DFT (r2SCAN) run on NaSr5Zn6O12 in No. 4 finished: density = 5.34 g/cm3, E_hull (compound itself excluded from the hull) = 28 meV/atom, cohesion energy = 4.33 eV/atom, N(E_F) = 0.24 per eV per atom
r2SCAN+U run on Na2Ni2Mo3O12 in No. 2 finished: density = 4.05 g/cm3, E_hull (compound itself excluded from the hull) = 25 meV/atom